Calculated properties

Task: estimate the r²SCAN result for Ga3ZnY2 (Pmm2).
Answer: imaginary dielectric function ε2 (interband only) at 3 eV 13 and imaginary dielectric function ε2 (interband only) at 5 eV 9.4

Q: What does r²SCAN give for Sn2Nb (P6222)?
A: The imaginary dielectric function ε2 (interband only) at 0.5 eV is 24, the imaginary dielectric function ε2 (interband only) at 0.75 eV is 20, the imaginary dielectric function ε2 (interband only) at 1 eV is 21, the imaginary dielectric function ε2 (interband only) at 1.25 eV is 20, the imaginary dielectric function ε2 (interband only) at 1.5 eV is 30 and the imaginary dielectric function ε2 (interband only) at 2 eV is 28.

Q: What does r²SCAN give for Ti6C5F (C2/m)?
A: The imaginary dielectric function ε2 (interband only) at 3 eV is 14 and the imaginary dielectric function ε2 (interband only) at 5 eV is 10.

Task: estimate the r²SCAN result for TiNb (P4/nmm).
Answer: imaginary dielectric function ε2 (interband only) at 0.5 eV 109, imaginary dielectric function ε2 (interband only) at 0.75 eV 75, imaginary dielectric function ε2 (interband only) at 1 eV 54, imaginary dielectric function ε2 (interband only) at 1.25 eV 33, imaginary dielectric function ε2 (interband only) at 1.5 eV 22 and imaginary dielectric function ε2 (interband only) at 2 eV 15

Task: estimate the r²SCAN result for SnMgBa2 (Fm-3m).
Answer: imaginary dielectric function ε2 (interband only) at 3 eV 4.9 and imaginary dielectric function ε2 (interband only) at 5 eV 3.1

Task: estimate the r²SCAN result for Y6CTe3S2 (C2/m).
Answer: imaginary dielectric function ε2 (interband only) at 3 eV 5.1 and imaginary dielectric function ε2 (interband only) at 5 eV 8.7

Task: estimate the r²SCAN result for Ag8Mg2Sc (C2/m).
Answer: imaginary dielectric function ε2 (interband only) at 3 eV 7.1 and imaginary dielectric function ε2 (interband only) at 5 eV 4.2

Task: estimate the r²SCAN result for Ga2CuHf (P4/mmm).
Answer: imaginary dielectric function ε2 (interband only) at 3 eV 17 and imaginary dielectric function ε2 (interband only) at 5 eV 11